FeCoNiAl (110) surface (No. 99), 8.1 Å thick by EAM (force field) => surface energy γ 1.6 J m-2
Hf2CuAl3 (010) surface (No. 8), 6.4 Å thick by GGA-PBE => work function Φ 4.5 eV
rutile-type tungsten dioxide by GGA-PBE => density of states N(E) averaged over approximately E_F ± 0.2 eV 0.297 states/eV per atom
FePt2Hg (110) surface (No. 123), 6.1 Å thick by r2SCAN meta-GGA => density of states N(E) averaged over approximately E_F ± 0.2 eV 0.606 states/eV per atom, electron spin polarization in an energy window around E_F -58.95 %
Ge4STeSe2, 2D sheet by DFT-LDA (remark: doubtful) => ionisation energy 4.3 eV
NbNi3 (No. 59), Ta-for-Nb substitution, 1-in-8 replacement by r2SCAN meta-GGA (remark: doubtful: it includes the strain energy of another functional's geometry) => ΔE_sub -0.2 eV
hexagonal close-packed aluminum, neutral monovacancy, 48-atom host supercell, chemical potentials taken from the elemental phases by DFT-LDA (remark: doubtful: it includes the strain energy of another functional's geometry) => ΔE_f 0.6 eV [measured: Al (Fm-3m): vacancy formation energy = 0.67 eV (monovacancy)]
HfZr2TiSi4 (Pm), Nb substituting for Zr (site 1 of 2), 25% Nb by GGA-PBE => density of states N(E) averaged over approximately E_F ± 0.4 eV 0.377 states/eV per atom
InGaAlSb3 (010) surface (No. 44), 6.7 Å thick by MACE-MPA-0 (machine-learned potential) => surface energy γ 0.4 J m-2
Al4AsP2Sb (No. 8) by GGA-PBE => mass per unit volume 3.224 g/cc, average nearest-neighbor distance ⟨d_NN⟩ 2.433 Å, lattice parameter along the a axis 13.44 Å, b lattice parameter 4.057 Å, c 7.032 Å, lattice angle β of the conventional cell 100.1 deg
geversite (platinum diantimonide), (111) surface plane, 7.5 Å thick by GGA-PBEsol (remark: doubtful: the cell's symmetry or starting geometry may have kept it from a lower structure) => surface energy γ 1.3 J m-2
β′-AuZn by rSCAN => density of states N(E) averaged over approximately E_F ± 0.4 eV 0.220 states/eV per atom